Simulation summary

## hexagonal BaTaS3(21-30) surface (space group P63/mmc), a half layer of S termination above S (out of BaS), Ba (out of BaS), a half layer of S and 2 Ta
r²SCAN results
vacuum work function: 3.6 eV

## trigonal Ba2MgIn6(0001) surface (space group P-3m1), Mg termination above Ba
r²SCAN results
vacuum work function: 2.6 eV

## Ba2Sc2Bi2S (space group I4/mmm), (103) surface, ending in Bi over BaSc (out of Ba2Sc) and Bi
r2SCAN+rVV10 results
vacuum work function: 3.2 eV

## MgRu2Ga2 (space group P4/mbm), (210) surface, ending in Mg over Ga
r²SCAN results
vacuum work function: 3.8 eV

## Heusler Ru2NbAl(111) surface, Al termination above Ru
r²SCAN results
vacuum work function: 4.8 eV

## orthorhombic GdRu2Al10(110) surface (space group Cmcm), Al (out of 3 Al) termination above 2 Al
r²SCAN results
vacuum work function: 4.4 eV

## HoPt2 (space group Fd-3m), (110) surface, ending in half a plane of Pt over HoPt
r²SCAN results
vacuum work function: 4.1 eV

## tetragonal PuSn2(001) surface (space group I41/amd), Sn termination above Pu
r²SCAN results
vacuum work function: 3.5 eV

## tetragonal PrMn2Si2(001) surface (space group I4/mmm), Pr termination above Si
r²SCAN results
vacuum work function: 2.5 eV

## tetragonal Ta4MoFe(103) surface (space group P4/mmm), Ta4MoFe termination above Ta4MoFe
r²SCAN results
vacuum work function: 4.7 eV

## monoclinic Ti4Ta2C5(131) surface (space group C2/m), Ti4Ta2C5 termination above Ti4Ta2C5
r²SCAN results
vacuum work function: 3.9 eV

## C14 TiCr2(0001) surface, 3 Cr termination above Ti
r²SCAN results
vacuum work function: 4.9 eV

## hexagonal TbPt2Sn(10-10) surface (space group P63/mmc), TbPt2 termination above TbPt2
r²SCAN results
vacuum work function: 3.7 eV

## cubic SrPtGe(100) surface (space group P213), Pt termination above Sr
r²SCAN results
vacuum work function: 3.3 eV

## fcc Ni(110) surface, a half layer of Ni termination above Ni
r²SCAN results
vacuum work function: 4.5 eV
experimental value: work function = 5.04 eV (fcc, single crystal, (110) face, photoemission)

## hexagonal YMgTl(11-21) surface (space group P-62m), 2 Tl termination above 2 Y
r²SCAN results
vacuum work function: 4.0 eV

## cubic EuFe4P12(110) surface (space group Im-3), 2 P termination above Fe2P2
r²SCAN results
vacuum work function: 5.0 eV

## tetragonal YMnRuGe2(103) surface (space group I-4m2), a half layer of Mn termination above Ru
r²SCAN results
vacuum work function: 3.7 eV

## orthorhombic MnCo6Al5(010) surface (space group Cmmm), Co2Al2 termination above MnCo2Al
r²SCAN results
vacuum work function: 4.9 eV

## trigonal YAl2Si2(0001) surface (space group P-3m1), Al termination above Si
r²SCAN results
vacuum work function: 4.2 eV

## Sc2Rh5P2 (space group P4/mmm), (100) surface, ending in Rh3P2 over Sc2Rh2
r²SCAN results
vacuum work function: 5.0 eV

## cubic CuCr2Se4(110) surface (space group Fd-3m), Se termination above Cr
r²SCAN results
vacuum work function: 5.7 eV

## monoclinic Sr2YRhO6(010) surface (space group P21/c), O termination above O and Sr
r²SCAN results
vacuum work function: 5.1 eV

## LaAuGa (space group Imm2), (001) surface, ending in 2 Ga over 2 Au
r²SCAN results
vacuum work function: 4.3 eV